crystal & space group & system & method & remark & result \\
\hline
PtNi$_{2}$B & Cmcm & (001) face, 10.5 Å thick layer & PET-OMat-S (machine-learned potential) & - & surface energy 1.79 J/m2 \\
Zr$_{2}$Zn$_{3}$ & P4/mbm & neutral v$_{Zr}$, calculated in a cell of 30 atoms & HSE & - & density of states within about 0.4 eV of the Fermi level 0.476 states/eV per atom \\
TaPt$_{5}$ & - & (110) thin film, approximately 14 Å thick, {311} in cubic notation & r²SCAN & - & work function 5.34 eV \\
RhCo2Ni & I4/mmm & - & GGA-PBEsol & - & energy of formation 0.04 eV/atom \\
CrFe$_{2}$Pd$_{8}$ & C2/m & (001) face, 11.6 Å thick layer & HISS & not the ground state & work function 4.49 eV \\
orthorhombic MgSiN$_{2}$ & Pna2$_{1}$ & Mo$_{Mg}$, 1/8 substitution & LDA+U & - & net spin moment of the cell 2 μB; largest spin moment on one atom 1.446 μB \\
NiSbO$_{2}$ & C222$_{1}$ & - & HSE & - & calculated band gap 0.00 eV \\
InGeS$_{3}$ & - & Cd$_{In}$ in a sheet, 1/8 substitution & GGA-PBEsol & - & work function 6.28 eV \\
Ti$_{17}$PbO$_{18}$ & R3m & - & HISS & - & density of states within about 0.4 eV of the Fermi level 0.130 states/eV per atom \\
Sr$_{2}$TeBr$_{2}$ & P$\bar{3}$m1 & (11$\bar{2}$0) face, 4.7 Å thick layer & WC & doubtful: it includes the strain energy of another functional's geometry & surface energy 0.37 J/m2 \\
Ca$_{3}$Au$_{2}$Ga$_{7}$ & C2/m & - & GGA-PBEsol & - & density of states within about 0.4 eV of the Fermi level 0.355 states/eV per atom \\
Zr$_{2}$Ge & P$\bar{6}$2m & (10$\bar{1}$0) face, 12.8 Å thick layer & HSE & - & calculated band gap 0.00 eV \\
ordered In$_{0.1}$Al$_{0.9}$Sb & P1 & neutral v$_{Al}$ (site 9 of 9), calculated in a cell of 40 atoms & HSE & - & calculated widest gap near the Fermi level 1.094 eV; calculated gap between filled and empty levels 0.000 eV \\
Hf$_{2}$WTiC$_{4}$ & R3m & - & r2SCAN+SOC & doubtful: it includes the strain energy of another functional's geometry & energy of formation -0.81 eV/atom \\
MnNi$_{2}$Al$_{4}$ & R$\bar{3}$m & Zn$_{Ni}$, 1/8 substitution & MACE-MPA-0 (machine-learned potential) & - & substitution energy 1.39 eV \\
Cu$_{2}$GeO$_{3}$ & Cc & (010) face, 5.3 Å thick layer & r2SCAN+D3(BJ) & - & calculated band gap 1.45 eV \\
HgMoNiIr & I4/mmm & - & GGA-PBEsol & - & calculated band gap 0.00 eV \\
Co$_{2}$AgCu$_{2}$ & R3m & - & r²SCAN & - & density of states within about 0.4 eV of the Fermi level 0.550 states/eV per atom; spin polarisation near the Fermi level -52.39 %; largest spin moment on one atom 1.980 μB \\
RaMnTeO$_{6}$ & P312 & - & HLE16 & - & largest spin moment on one atom 3.435 μB \\
ordered Rb$_{0.5}$K$_{1.5}$AgSb & Pm & neutral v$_{K}$ (site 3 of 3), calculated in a cell of 32 atoms & vdW-DF & doubtful: the moment doesn't fit the electron count, so bands are partly filled on this k-mesh & calculated widest gap near the Fermi level 1.281 eV; calculated gap between filled and empty levels 0.000 eV \\
HfTaIr$_{6}$ & Fm$\bar{3}$m & - & HSE & doubtful: it includes the strain energy of another functional's geometry & energy of mixing from TaIr3 and HfIr3 in the Pm-3m structure -17.45 meV/atom \\
NbMo4SSe9 & Cm & sheet, 2 layers & HSE06+D3(BJ) & - & calculated band gap 0.00 eV \\
WCr$_{8}$ & I4/mmm & - & PET-OMat-S (machine-learned potential) & without LO-TO splitting & top optical phonon 356 cm-1 \\
CuIn$_{2}$AsTe$_{2}$ & F222 & - & r²SCAN & - & bulk modulus 51 GPa \\
ZnInF$_{6}$ & R$\bar{3}$ & - & r2SCAN+rVV10+SOC & - & density of states within about 0.2 eV of the Fermi level 0.852 states/eV per atom \\
Nb4W5Mo & P4/mmm & - & WC & - & density of states within about 0.4 eV of the Fermi level 0.582 states/eV per atom \\
WN$_{2}$ & Fm$\bar{3}$m & - & HISS & - & calculated band gap 0.00 eV \\
Sc$_{3}$SiSe$_{2}$ & Immm & (010) face, 10.8 Å thick layer & HSE & - & work function 3.38 eV \\
Hf2Ti2SnS10 & - & Te substituting for S (next to 1 Sn and 2 Ti) in a sheet, 1 in 30 & r2SCAN+rVV10 & - & electron affinity 5.65 eV \\
RbLiO & Pnma & (110) surface, 9.2 Å film & WC & doubtful: it includes the strain energy of another functional's geometry & surface energy 0.67 J/m2 \\
BaAuSn & P6$_{3}$/mmc & Bi$_{Sn}$, 1/8 substitution & r2SCAN+SOC & - & density of states within about 0.4 eV of the Fermi level 0.732 states/eV per atom \\
Co$_{2}$Ni$_{2}$InSnSb$_{2}$ & Pmm2 & - & GGA-PBEsol & - & density of states within about 0.4 eV of the Fermi level 0.760 states/eV per atom; shear modulus (Hill average) 56.33 GPa; Young's modulus (Hill average) 148.3 GPa; highest zone-centre vibration of the computed cell 262.3 cm⁻¹; energy of mixing from CoNiInSb and CoNiSnSb in the Pmma structure -0.796 meV/atom; Poisson's ratio (Hill average) 0.316 \\